DFT results

LiSi2As3 (Imm2); PBEsol; shear modulus (Hill average) 24.76 GPa; Young's modulus (Hill average) 64.51 GPa; Poisson's ratio (Hill average) 0.303; longitudinal speed of sound in a polycrystal 4.841 km/s; transverse speed of sound in a polycrystal 2.574 km/s; elastic Debye temperature 308.8 K
Ti5VPd3 (Fmm2); HSE06 (remark: doubtful: it includes the strain energy of another functional's geometry); energy of formation -0.43 eV per atom
laurionite-type BaHOCl, neutral native H interstitial, cell size N_atoms = 32; MS-PBEl; net spin moment of the cell 1 μB; largest spin moment on one atom 0.059 μB
TiPd9Te2 (P4/mmm), neutral vacant Te site, cell size N_atoms = 24; r²SCAN; density of states within about 0.4 eV of the Fermi level 0.775 states/eV per atom
inverse trirutile Cr2WO6(100) surface, film thickness 4.6 Å; r²SCAN (remark: not the ground state); largest spin moment on one atom 2.423 μB
SbBO3 (P-1); HSE06+D3(BJ); calculated smallest direct gap 4.861 eV; hole mass (harmonic mean over directions) 1.506 m_e
Mo3VTe8 (P-6m2), Sb atom occupying a Te lattice site (site 3 of 4), sublattice concentration 1/24; LDA (remark: doubtful: the moment doesn't fit the electron count, so bands are partly filled on this k-mesh); net spin moment of the cell 2.738 μB; largest spin moment on one atom 1.176 μB
S (P32); r2SCAN+D3(BJ); lattice constant a 7.558 Å; lattice constant c 4.367 Å
Sc4PdNi3 (R-3m), (10-10) surface, 6.5 Å film; HSE06; density of states within about 0.2 eV of the Fermi level 0.573 states/eV per atom
HgGa2Te2Se2 (P1); r²SCAN; shear modulus (Hill average) 18.70 GPa; Young's modulus (Hill average) 47.32 GPa; Poisson's ratio (Hill average) 0.266; longitudinal speed of sound in a polycrystal 3.110 km/s; transverse speed of sound in a polycrystal 1.757 km/s; elastic Debye temperature 188.3 K
In3Al2P3As2 (Imm2), (100) surface, 4.1 Å film; PBEsol; ionization potential 5.24 eV
Zn2InAl2 (I4/mmm); PET-OMat-S (machine-learned potential) (remark: without LO-TO splitting); top optical phonon 277 cm⁻¹
AuAg2Sn (P4/mmm), neutral Ag-on-Au antisite defect, vs. pure elements, 32 atoms/cell; vdW-DF-cx (remark: doubtful: it includes the strain energy of another functional's geometry); defect formation energy 0.18 eV
Hf4AuSnN2 (P-6m2), neutral Hf-on-Sn antisite defect, vs. pure elements, 32 atoms/cell; HSE06 (remark: doubtful: it includes the strain energy of another functional's geometry); defect formation energy 0.50 eV
Si7C4Ge3 (P1), neutral vacant Si site (site 6 of 7), cell size N_atoms = 28; r²SCAN (remark: doubtful: the cell, or its vacuum, may be too small for this result); density of states within about 0.4 eV of the Fermi level 0.180 states/eV per atom
InAl2GaP2Sb2 (P1); PET-OMAD-S (machine-learned potential); shear modulus (Hill average) 30.87 GPa; Young's modulus (Hill average) 79.20 GPa; highest zone-centre vibration of the computed cell 418.3 cm⁻¹; energy of mixing from InGa3P2Sb2 and InAl3P2Sb2 in the C2 structure 2.590 meV/atom; Poisson's ratio (Hill average) 0.283; Vickers hardness (empirical estimate) 4.662 GPa
Ir3Si (I4/mcm); r²SCAN; density of states within about 0.2 eV of the Fermi level 0.528 states/eV per atom
HfTiIr4Ga2 (Cmmm); r2SCAN+SOC; volume 14.9 Å³ per atom
In5GaP2Sb4 (Pmm2), Sn atom occupying an In lattice site (site 4 of 5), sublattice concentration 1/10; LDA (remark: doubtful: it includes the strain energy of another functional's geometry); substitution energy 0.57 eV
Zr2Au2In (P42/mnm); r²SCAN; volume 20.3 Å³ per atom
hcp Ba (P63/mmc); HSE03; density of states within about 0.2 eV of the Fermi level 1.387 states/eV per atom; mean Fermi velocity 2.754 10⁵ m/s
Cd2ZnS3 (Pmn21); HSE03; calculated smallest direct gap 2.123 eV
gamma-TiAl, Cd atom occupying an Al lattice site, sublattice concentration 1/16; r2SCAN+rVV10; density of states within about 0.4 eV of the Fermi level 0.833 states/eV per atom
CsAgCl3 (I4/mmm), neutral C interstitial, 40-atom cell; HSE06; density of states within about 0.4 eV of the Fermi level 0.219 states/eV per atom
Ca2MnNi3As4 (C222); PBEsol; density of states within about 0.4 eV of the Fermi level 0.512 states/eV per atom; spin polarisation near the Fermi level 3.71 %; largest spin moment on one atom 3.173 μB
TiTaMo2 (P4/mmm); PBEsol; density of states within about 0.4 eV of the Fermi level 1.162 states/eV per atom
V6GaRh (Pm-3); MACE-MPA-0 (machine-learned potential); volume 13.5 Å³ per atom
MgSiO3 ilmenite, Cu atom occupying a Si lattice site, sublattice concentration 1/8; r2SCAN+rVV10; net spin moment of the cell 1 μB; largest spin moment on one atom 0.563 μB
UCuAs2(100) surface (P4/nmm), film thickness 5.9 Å; PET-OMat-S (machine-learned potential); surface energy 1.19 J/m²
KZrF5(001) surface (Immm), film thickness 9.1 Å; r2SCAN+D3(BJ)-ATM; ionization potential 9.91 eV
WTi5C4Si2 (P3m1), neutral Si vacancy (next to 3 Ti and 3 W), 48-atom cell; r2SCAN+SOC; density of states within about 0.4 eV of the Fermi level 0.345 states/eV per atom
CaGaI3(110) surface (C2/m), film thickness 6.5 Å; HSEsol; calculated smallest direct gap 3.892 eV